First-principles data

perovskite SrHfO3 with 1 La for Sr and 1 Li for Sr in 8 formula units, lowest arrangement found, stress-free, space group Pm, pseudocubic axes a ≤ b ≤ c, single domain at 0 K and fixed strain
functional: r²SCAN+rVV10 with PBEsol's Born charges and ε∞
remark: not checked against measurements
a-axis large-signal dielectric constant κ for a ±1 MV/cm field swing: 31.6
induced polarization along the a axis at 1 MV/cm for the stiffer field polarity: 2.68 μC cm⁻²
a-axis stored energy density U at 1 MV/cm for the stiffer polarity: 1.34 J/cm³
ΔP_a at E = 1 MV/cm (softer polarity): 2.74 μC cm⁻²
W_st (1 MV/cm, E ∥ a, softer sense): 1.36 J/cm³

HfZrO4 (hafnium zirconium oxide) (Pc, No. 7), Sr substitutional on Hf adjacent to a Ti substitutional on Hf, polar orthorhombic phase, Hf and Zr in alternate (001) planes, charge -1, spin 1/2, about C1 symmetry, nucleus: Hf with 7 O at 2.04 to 2.27 Å, 3.14 Å from the atom with the most spin
functional: HSE06 hybrid DFT
remark: this charge is never the stable one
atomic spin population (Voronoi partitioning): -0.004 electrons
d-orbital spin population in the atom's PAW sphere: -0.003 electrons

SiH2(CH3)2* → SiH2CH3* + CH3* on Ni(111)
functional: RPBE//rev-vdW-DF2
remark: the path may rise further; it probably has a faster way to split; only an estimate, as no saddle converged; further bonds break past the saddle; the reactant is unbound in this method, so this means little
forward activation barrier from the adsorbed reactant: 0.16 eV

N2H4* decomposition to NH2NH* + H* over Ir(111) in the presence of coadsorbed ethylcyclopentadienyl (EtCp) at 1.2 nm⁻², A = 1.61 nm²
functional: harmonic transition-state theory on r²SCAN+rVV10//rev-vdW-DF2
remark: the same calculation in rev-vdW-DF2 missed its lab check on clean surfaces' barriers; any barrier to entering the layer is left out
log10 of the reactive sticking coefficient at 300 °C, neglecting site blocking by the layer: 0.0

2H-AlN, B substitutional on Al adjacent to a vacancy on the N sublattice, charge 0, spin 1/2, about Cs symmetry, nucleus: Al with 3 N at 1.90 to 1.92 Å, 3.34 Å from the atom with the most spin, mean of 2 alike
functional: PBEsol on HSE06 geometries
remark: the isotropic part lacks core polarization
²⁷Al isotropic hyperfine coupling constant: 8.87 MHz
²⁷Al dipolar hyperfine coupling b (A_∥ = a_iso + 2b): 2.61 MHz

bilayer of MoSiGeN4 (N-Si-N-Mo-N-Ge-N from the bottom) on MoSiGeN4 (N-Ge-N-Mo-N-Si-N from the bottom) in AbBcBbA BcCaCcB stacking, site order: bottom to top, uppercase = anion
functional: HSE06 on r²SCAN+rVV10 geometries
remark: not checked against measurements
calculated bandgap energy: 1.72 eV

rutile TiO2 (P42/mnm), Pt on Ti's site, net spin 2 μB at charge +2 and 1 μB at charge +1
functional: DD-r²SCAN
remark: the spin is unsure; depends on the cell's size; such values missed their lab check
vertical transition energy for radiative electron capture, initial charge state +2: 1.97 eV

a-In-Ga-O (cation ratio In:Ga = 1:1), Ga atom (bonded to 4 O; 2.34 Å from the defect) at an O vacancy holding two H (charge +2; as one H on metal and a hydroxyl; the missing O was bonded to 3 In and 1 Ga; nearest metals In at 2.0 Å, In at 2.2 Å, Ga at 2.4 Å, In at 2.8 Å and In at 3.8 Å)
functional: LAK on r²SCAN geometries
remark: such values missed their lab check; a learned potential made the glass
⁷¹Ga NMR quadrupolar coupling parameter C_Q: -20.6 MHz

CH3CC* dissociation to CH2CC* + H* on the CoSi2(110) surface exposing both Co and Si
functional: harmonic transition-state theory on r²SCAN+rVV10//rev-vdW-DF2
remark: the same calculation in rev-vdW-DF2 missed its lab check on barriers
log10(k_1/s⁻¹), forward step, T = 200 °C: 0.3
log10(k_1/s⁻¹), forward step, T = 300 °C: 2.4
log10(k_1/s⁻¹), forward step, T = 400 °C: 3.9
log10 of the backward rate constant in site⁻¹ s⁻¹ at 300 °C and unit coverages: 4.3

interstitial H in amorphous In-Si oxide (In:Si = 14:1), 152-atom sample no. 3
functional: DD-PBE0
remark: a learned potential made the glass; the activation energy is too high, to judge by measurements on In-Ga-Zn oxides
activation energy for long-range migration out of the deepest trap site, charge +1: 1.26 eV

aqueous [Ru(C2H6NO)(C2H7NO)(H2O)2]²⁺, octahedral, doublet, ligand bound by 1 alcohol O, 1 alcohol OH and 2 amine N, protonated at coordinated alcohol O; ligand, in any protonation state: ethanolamine
functional: ωB97M-V/SMD//B3LYP-D4 with 12 explicit outer waters
total IAO charge on the outer water molecules: 0.43 e

NbN (niobium nitride) (Fm-3m, No. 225), isotropic in-plane tensile strain, (100) orientation, out-of-plane lattice spacing optimized
functional: DFT (PBEsol)
remark: in r2SCAN the structure is unstable, or nearly so, even before it's strained
in-plane Cauchy stress (σ_1 + σ_2)/2 under 12% biaxial strain: 40.9 GPa
in-plane Cauchy stress (σ_1 + σ_2)/2 under 14% biaxial strain: 41.5 GPa
in-plane Cauchy stress (σ_1 + σ_2)/2 under 16% biaxial strain: 40.9 GPa
in-plane Cauchy stress (σ_1 + σ_2)/2 under 18% biaxial strain: 39.8 GPa

the reaction MoI4* + SiI3* → MoI3* + SiI4* on Si-terminated hexagonal MoSi2(10-11)
functional: harmonic transition-state theory on optB88-vdW//rev-vdW-DF2
remark: the same calculation in rev-vdW-DF2 missed its lab check on barriers; the surface itself rearranges; an adsorbate has partly split
log10 of the forward reaction rate per site in s⁻¹ at unit coverages and 200 °C: -3.9
log10 of the forward reaction rate per site in s⁻¹ at unit coverages and 300 °C: -1.0
log10 of the forward reaction rate per site in s⁻¹ at unit coverages and 400 °C: 1.1

rock-salt MgO, Ga substitutional on Mg adjacent to a N substitutional on O, charge 0, atom: Ga with 1 N at 1.92 Å and 5 O at 2.10 to 2.11 Å, part of the defect
functional: HSE06 ΔSCF on r²SCAN geometries
remark: such values missed their lab check, which had only other elements
Ga 2p core-level binding energy shift relative to substitutional Ga on the Mg site in charge state +1: -0.90 eV

a-In-Ga-O (cation ratio In:Ga = 1:5), H atom (of a hydroxyl; nearest O at 0.968 and 2.07 Å; its O has Ga at 1.92 Å (which has 5 O), In at 2.12 Å (5 O)) at an O vacancy holding two H (charge +2; as one H on metal and a hydroxyl; the missing O was bonded to 3 Ga; nearest metals Ga at 1.9 Å, Ga at 1.9 Å, Ga at 3.1 Å, Ga at 3.8 Å and Ga at 3.9 Å)
functional: HSE06 on r²SCAN geometries
remark: such values missed their lab check, which had only other elements; a learned potential made the glass
²H QCC (C_Q): 0.291 MHz
asymmetry η_Q of the quadrupole coupling tensor: 0.03

amorphous InGaZnO4 with 6.9 OH per nm², band of the rock of CH3 bonded to C (mixed with the C-C stretch of CH3 bonded to C; the lower in wavenumber of 2 such; one mode per cell) at the reacting site before the step O-SiH2(NEt2)* + H2O → O-SiH2(OH)* + HNEt2 (earlier: SiH2(NEt2)2 binds at O-H and loses NEt2 as HNEt2), 1.2 nm² cell
functional: r²SCAN+rVV10
remark: not checked against measurements; one small patch, and a learned potential made the glass
surface-normal component of the infrared intensity per cell: 0.3 km/mol

a-In-Ga-O (cation ratio In:Ga = 1:2), O atom (of those within 4 Å) whose 1s level changes most at an O vacancy holding one H (charge +1)
functional: r2SCAN meta-GGA
remark: such values missed their lab check; a learned potential made the glass; some sites aren't minima in HSE06; some sites include a lasting rearrangement of the glass
absolute value of C_Q(¹⁷O), averaged over 24 sites: 4.85 MHz
lowest absolute value of C_Q(¹⁷O) across 24 sites: 2.15 MHz
maximum magnitude of the ¹⁷O quadrupolar coupling constant C_Q over 24 sites: 6.72 MHz
site-to-site variation in the absolute ¹⁷O quadrupole coupling constant C_Q (1σ, 24 sites): 1.29 MHz
size of the quadrupole coupling C_Q of ¹⁷O, mean over the 6 sites where it's bonded to 3 Ga: 5.49 MHz
site-averaged magnitude of C_Q for ¹⁷O coordinated to 2 In and 1 Ga (3 sites): 5.55 MHz

gaseous MoOBr, name: bromooxomolybdenum
functional: G0W0@ωB97X-D3(BJ)//ωB97X-D3(BJ)
remark: not checked against measurements
binding energy of occupied level 13, counted from the highest, with levels of like energy grouped: 28.3 eV

silicon–hydrogen bond cleavage by the OH⁻ ion in water for silicon modeled as a SiH(SiH3)(OH)-H cluster, 3 added explicit waters, c(etchant) = 1 mol/L, along the associative path
functional: ωB97M-V/C-PCM//B3LYP-D4
remark: this method missed its lab check; the change with temperature is unreliable
lg(k/s⁻¹) per bond from Eyring theory at 80 °C and c(etchant) = 1 mol/L: 5.1

the transition state of the gas-phase ligand exchange Al(CH3)2Cl + SiCl(CH3)3 → Al(CH3)Cl2 + Si(CH3)4, singlet path
functional: ωB97X-D3(BJ)
distance between the Si and C atoms of the bond being made: 2.55 Å
Mayer bond index for the forming Si-C bond: 0.34

Mo(110)-(2×1) with 0.5 ML of O in threefold hollow sites, surface O atom (bonded to 3 Mo, and to Hf of the adsorbate; 0.1 Å above the adsorbate-free surface's top heavy atom; one of 2 alike) beside reacted Hf(NEtMe)4 (split into C9H24HfN3 (on Mo and O) and C3H8N (on Mo)), 0.55 nm⁻² coverage
functional: r²SCAN+rVV10
remark: other products may be lower
shortest O-Mo bond distance: 2.05 Å
length of the longest oxygen–molybdenum bond: 2.18 Å
O–Hf bond length to the adsorbate: 2.23 Å

zinc-blende AsB, vacancy on the As sublattice, total spin moment of 0 μB in the +1 charge state and 1 μB in the 0 charge state
functional: DD-r²SCAN
remark: the same atoms are lower as another defect; such values missed their lab check
PL band width W(0 K) for electron capture by the +1 state: 0.10 eV
spectral width of the emission at T = 0 K (h⁺ capture, initial q = 0): 0.10 eV

reconstructed NH2- and NH-terminated amorphous Si3N4 surface with 6.9 HF/nm² added, recoil ejection of SiF2(NH2)(NH3) from the surface, kick along the outward normal to the group fragment of 1 Si, 2 F, 2 N and 5 H as a whole, which has 1 Si-N bond to the surface and whose Si lies 1.24 Å below the highest atom, 1.16 nm² cell at 0 K, one trajectory after a recoil of 7.98 eV, the departing fragment being the kicked atoms with any ligands that hung on them, less any that have broken away
functional: r²SCAN molecular dynamics
remark: may be off, as the trajectory didn't conserve energy well; a learned potential made the glass
force pulling the departing fragment back at t = 379.7 fs: 0.05 eV/Å

Co(CO)3(NO) on the Co/Si-terminated CoSi(100) surface at an initial Si adatom coverage of 13.7 nm⁻², A = 1.17 nm²
functional: RPBE//rev-vdW-DF2
remark: the same calculation in rev-vdW-DF2 missed its lab check on clean surfaces; an adsorbed state may be short-lived; a pose with a barely broken bond is lower; it may split as it lands; the clean surface was searched harder than the layer
adsorption energy relative to that on the clean surface (positive = destabilized): 0.10 eV